DFT results

BaSrCa<sub>2</sub>Cu (No. 10), La<sub>Ba</sub> defect, substitution level 1/6 | HSEsol | density of states within about 0.4 eV of the Fermi level 0.854 states/eV per atom
Au<sub>3</sub>Sn<sub>2</sub>Sb<sub>2</sub> (No. 12) | DFT (LDA) | density of states within about 0.4 eV of the Fermi level 0.428 states/eV per atom
Sr5Ag2In (Fmmm) | vdW-DF3-opt2 | density of states within about 0.4 eV of the Fermi level 0.818 states/eV per atom
Y<sub>3</sub>Pt<sub>2</sub>Au<sub>3</sub> (No. 157) | DFT-PBEsol | density of states within about 0.4 eV of the Fermi level 0.559 states/eV per atom
HfPtNiZn (No. 119), Ni<sub>Pt</sub><sup>0</sup> defect, supercell size: 32 atoms | SG4 | density of states within about 0.4 eV of the Fermi level 0.502 states/eV per atom
V5Al4 (I4/mmm), Ta substituting for V (next to 6 Al and 6 V), 1 in 15 | r²SCAN+SOC | density of states within about 0.4 eV of the Fermi level 0.601 states/eV per atom
ZrI<sub>2</sub>Cl (No. 40) | optB88-vdW | density of states within about 0.4 eV of the Fermi level 0.621 states/eV per atom
Cu<sub>3</sub>AsS<sub>4</sub> (No. 121), Fe<sub>Cu</sub> defect (site 1 of 2), substitution level 1/12 | DFT (r2SCAN) | density of states within about 0.4 eV of the Fermi level 0.239 states/eV per atom | spin polarisation near the Fermi level -5.80 % | net spin moment of the cell 3.681 μB | largest spin moment on one atom 3.260 μB
CrNi<sub>3</sub>S<sub>4</sub> (No. 215), P<sub>S</sub> defect, substitution level 1/16 | DFT (r2SCAN) | density of states within about 0.4 eV of the Fermi level 0.648 states/eV per atom | spin polarisation near the Fermi level -25.75 % | net spin moment of the cell 4.653 μB | largest spin moment on one atom 0.449 μB
LaPtNiAl (R3m) | DFT (r2SCAN) | density of states within about 0.4 eV of the Fermi level 0.557 states/eV per atom
TiBiAl<sub>2</sub>O<sub>6</sub> (No. 146), Hf<sub>Ti</sub> defect, substitution level 1/4 | BEEF-vdW | density of states within about 0.4 eV of the Fermi level 0.231 states/eV per atom | spin polarisation near the Fermi level 95.13 % | net spin moment of the cell 3.999 μB | largest spin moment on one atom 1.110 μB
La<sub>2</sub>YSb<sub>2</sub> (No. 127), Ga<sub>Sb</sub> defect, substitution level 1/16 | r²SCAN+SOC | density of states within about 0.4 eV of the Fermi level 0.787 states/eV per atom
V<sub>2</sub>IrC (No. 194) | DFT-PBEsol | density of states within about 0.4 eV of the Fermi level 0.600 states/eV per atom
PdIn6 (P4/mmm), Sn substituting for In (site 1 of 3), 1 in 24 | DFT (r2SCAN) | density of states within about 0.4 eV of the Fermi level 0.436 states/eV per atom
RhPt<sub>2</sub>Ga<sub>2</sub> (No. 164), Ga<sub>Pt</sub><sup>0</sup> defect, supercell size: 45 atoms | r²SCAN+SOC | density of states within about 0.4 eV of the Fermi level 0.240 states/eV per atom
Sc<sub>2</sub>Ir<sub>5</sub>B<sub>2</sub>Si (No. 127), V<sub>B</sub><sup>0</sup> defect, supercell size: 40 atoms | MVS | density of states within about 0.4 eV of the Fermi level 0.201 states/eV per atom
Mg<sub>3</sub>YCu<sub>8</sub> (No. 8), Mg<sub>Cu</sub><sup>0</sup> defect (site 4 of 4), supercell size: 36 atoms | OFR2 | density of states within about 0.4 eV of the Fermi level 0.457 states/eV per atom
Hf<sub>3</sub>TiIn (No. 63), Ta<sub>Hf</sub> defect (site 2 of 3), 3.33% Ta doping | hybrid DFT (HSE06) | density of states within about 0.4 eV of the Fermi level 0.684 states/eV per atom
InB<sub>3</sub>P<sub>2</sub>As<sub>2</sub> (No. 38), Se<sub>As</sub> defect, substitution level 1/18 | DFT-PBEsol | density of states within about 0.4 eV of the Fermi level 0.130 states/eV per atom
UMn<sub>4</sub>P<sub>2</sub> (No. 136) | DFT-PBEsol | density of states within about 0.4 eV of the Fermi level 1.506 states/eV per atom | shear modulus (Hill average) 79.60 GPa | Young's modulus (Hill average) 216.3 GPa | elastic constant C11 305.5 GPa | elastic constant C12 261.7 GPa | elastic constant C13 199.2 GPa
La<sub>4</sub>Pt<sub>3</sub>Cu (No. 25), Pd<sub>Pt</sub> defect (site 3 of 3), substitution level 1/12 | WC | density of states within about 0.4 eV of the Fermi level 0.803 states/eV per atom
NiAs-type aluminum phosphide (No. 194), P<sub>i</sub><sup>0</sup> defect, supercell size: 48 atoms | DFT (LDA) | density of states within about 0.4 eV of the Fermi level 0.141 states/eV per atom
Zr2FeNi9 (P4/mmm), neutral Zr-on-Ni antisite (site 4 of 4), 48-atom cell | r²SCAN+rVV10 | density of states within about 0.4 eV of the Fermi level 0.420 states/eV per atom | spin polarisation near the Fermi level -33.81 % | net spin moment of the cell 18.67 μB | largest spin moment on one atom 3.322 μB
Ni<sub>6</sub>ZnGa<sub>8</sub> (No. 148), V<sub>Ga</sub><sup>0</sup> defect (6-fold site), supercell size: 30 atoms | r²SCAN+rVV10 | density of states within about 0.4 eV of the Fermi level 0.397 states/eV per atom
TaMo3Se6Te2 (P-6m2), W substituting for Mo (site 1 of 2), 1 in 12 | r²SCAN-L (remark: doubtful: the cells may differ in a second way, such as a distortion that only some of them made, so their differences needn't come from the stated change) | density of states within about 0.4 eV of the Fermi level 0.224 states/eV per atom
V<sub>3</sub>SnO<sub>8</sub> (No. 3) | MS0 | density of states within about 0.4 eV of the Fermi level 0.101 states/eV per atom | spin polarisation near the Fermi level 99.97 % | largest spin moment on one atom 1.101 μB
cubic Laves phase LaAl2 (Fd-3m), In substituting for Al, 1 in 16 | vdW-DF3-opt1 | density of states within about 0.4 eV of the Fermi level 0.610 states/eV per atom
W2TiVO8 (Imm2), neutral O interstitial, 36-atom cell | N12 | density of states within about 0.4 eV of the Fermi level 0.459 states/eV per atom | spin polarisation near the Fermi level 14.13 % | net spin moment of the cell 4.966 μB | largest spin moment on one atom 1.644 μB
W<sub>2</sub>MoSiC<sub>4</sub> (No. 156), Ge<sub>C</sub> defect (next to 3 Mo and 1 W), substitution level 1/16 | hybrid DFT (HSE06) | density of states within about 0.4 eV of the Fermi level 0.330 states/eV per atom
MgRh<sub>2</sub>PtB (No. 123), V<sub>B</sub><sup>0</sup> defect, supercell size: 30 atoms | optB88-vdW | density of states within about 0.4 eV of the Fermi level 0.810 states/eV per atom
Ta<sub>4</sub>W<sub>3</sub>Mo (No. 47), V<sub>Ta</sub><sup>0</sup> defect (next to 8 W), supercell size: 32 atoms | DFT (r2SCAN) (remark: doubtful: the average over energy may be far from the value at the Fermi level itself, and can even change the other way) | density of states within about 0.4 eV of the Fermi level 0.779 states/eV per atom
1T-zirconium ditelluride (No. 164) | hybrid DFT (HSE06) | density of states within about 0.4 eV of the Fermi level 0.180 states/eV per atom